Formula & Symmetry & System & Theory & Remark & Result \\
\hline
PSCl & P3m1, trigonal & - & PET-MAD-S 1.6+D3(BJ) (machine-learned potential) & - & elastic stiffness coefficient c$_{11}$ 0.33 GPa; elastic stiffness coefficient c$_{12}$ 132.2 GPa; elastic stiffness coefficient c$_{13}$ 6.84 GPa; elastic stiffness coefficient c$_{33}$ 36.10 GPa; elastic stiffness coefficient c$_{44}$ 11.59 GPa \\
Zr4Ta4ZnAu3 & I4mm & - & MACE-MPA-0 (machine-learned potential) & - & wavenumber of the lowest-lying optical phonon at the Brillouin zone centre (negative if imaginary) 47.61 cm-1 \\
Ag$_2$AlBS$_4$ & I$\bar{4}$, tetragonal & +0.75% biaxial strain parallel to (001) & DFT-PBEsol & - & static dielectric constant ε$_0$ 9 \\
LaGa$_2$Al$_2$ & I4/mmm, tetragonal & - & PBEsol+SOC & - & density of states within about 0.2 eV of the Fermi energy 0.434 states/eV per atom \\
Cu4ZnGe2 & P4/mmm & - & optB88-vdW & doubtful: it includes the strain energy of another functional's geometry & formation enthalpy 0.2 eV atom⁻¹ \\
Mg5SSeTe3 & No. 160 & +1.6% [0001] uniaxial strain, lateral dimensions fixed & DFT-HSE06 & - & computed E$_{gap}$ 2.4 eV \\
Ba2CaAl & P4mm & - & DFT-PBEsol & - & K$_0$ 16 GPa \\
SnGeS2 & Pm & - & DFT-HSE06 & doubtful: it includes the strain energy of another functional's geometry & formation enthalpy -0.3 eV atom⁻¹ \\
Rb3KTe2 & P-4m2 & - & PET-MAD-S 1.6 (machine-learned potential) & - & K$_0$ 13 GPa \\
La$_2$NiSn & R3m, rhombohedral & - & PBEsol+DMFT & - & largest persistent d-electron local moment in the paramagnet 0.064 Bohr magnetons; highest instantaneous on-site magnetic moment of the d electrons 1.021 Bohr magnetons; ratio of the quasiparticle effective mass to the band mass 1.139 \\
Sc$_3$PtZn$_3$Si$_2$ & P$\bar{6}$2m, hexagonal & - & LDA (VWN) & - & computed E$_{gap}$ 0.0 eV \\
NaLi3Se2 & P-4m2 & - & WC & - & computed E$_{gap}$ 2.8 eV \\